Computed values

Fe$_{3}$PtNi$_{8}$ (space group No. 47); DFT-PBEsol; net moment: 1.2 μB per atom